Within PBEsol ΔSCF on r2SCAN+rVV10 geometries, a Cl atom (in Cl3Zr; bonded to Zr, and to Hf of the surface; one of 2 alike) of reacted ZrCl4 (split into Cl3Zr (on Hf and O) and Cl (on Hf)) on hydroxylated monoclinic HfO2 (-111) facet with 2.3 terminal OH and 2.3 μ-OH groups per nm² (adsorption density 0.76 nm⁻²) (remark: not checked against measurements; other products may be lower) is found to have an EB(Cl 2p3/2) − EB(Cl 2p3/2, Cl bonded to Zr in ZrCl4 gas) of -2.22 eV.

calcium ruthenium phosphide (CaRu2P2) [I4/mmm, #139] (DFT-r2SCAN optimised crystal structure) was studied in LAK + Boltzmann transport with a constant mean free path (remark: the same calculation in r2SCAN missed its lab check), where its apparent carrier density 1/(e·abs(⟨RH⟩)) at 295 K equals 16.1 ×10²² cm⁻³ and its Hall mobility per nm of mean free path at 295 K equals 0.207 cm² V⁻¹ s⁻¹.

The reaction [C2H3O2]* + Mo(PhEt)2 → [C2H3O2]Mo(PhEt)* + PhEt (Mo(PhEt)2 = bis(ethylbenzene)molybdenum) at a full inhibitor layer of acetic acid (bound by AcOH + OH* → C2H3O2* + H2O; 5.4 per nm²), less one molecule per cell, on amorphous Al2O3 with 7.2 OH per nm² (1.11 nm² cell, gas at 10 Pa) was studied in transition-state theory on HSE06-D3(BJ)//r2SCAN+rVV10 (remark: not checked against measurements; a higher saddle may lie on the way; an unconfirmed saddle; one patch of a glass that a learned potential made; the reference layer relaxed to a lower form; the slab has a lower form; with estimated vibrations), where its log10(net TOF / s⁻¹) at 150 °C, without competing reactions equals -13.8, its log10(net TOF / s⁻¹) at 250 °C, without competing reactions equals -11.2 and its log10(net TOF / s⁻¹) at 350 °C, without competing reactions equals -9.5.

tetragonal (P42/nmc) ZrO2 with Gd on 12.5% of the cation sites and compensating vacancies on 3.12% of the O sites (clamped to the polar phase's (111) plane at -2% biaxial strain, in its own lowest orientation, one quasi-random Zr28Gd4O62 cell) was studied in r2SCAN+rVV10 (remark: the tetragonal cell is distorted, and is tetragonal only on average), where its Born effective charge Z* of Gd (average) equals 4.06 e, its Born effective charge Z* of Zr (average) equals 5.39 e and its Born effective charge Z* of O (average) equals -2.70 e.